GGA-PBEsol run on RbLiCdO2 [C2/m, #12] (remark: without LO-TO splitting) finished: highest zone-center phonon frequency = 498 cm-1
MACE-MPA-0 (machine-learned potential) run on Au3Ag4 [Immm, #71], uniaxial strain ∥ [010]: +1.2% (remark: without LO-TO splitting) finished: highest zone-center phonon frequency = 134 cm-1